Compound; Space group; Theory; Result
Li3Mg2SbS6; C2/m; HSE06; "calculated direct band gap 1.99 eV; calculated E_gap with SO coupling 1.86 eV; calculated smallest direct gap including spin–orbit coupling (SOC) 1.99 eV"
Ra₃Si₆O₁₂N₂; P3̄; HSE06; "calculated direct band gap 6.32 eV; calculated E_gap with SO coupling 5.99 eV; calculated smallest direct gap including spin–orbit coupling (SOC) 6.31 eV"
MnSO4; P-1; HSE06; calculated direct band gap 4.81 eV
Ag₃SnP₇; P2₁/m; HSE06; "calculated direct band gap 1.23 eV; calculated E_gap with SO coupling 1.09 eV; calculated smallest direct gap including spin–orbit coupling (SOC) 1.22 eV"